According to DFT (PBEsol), Ca2ZrO4 (I4/mmm) has a mh* (harmonic average over directions) of 1.365 m0.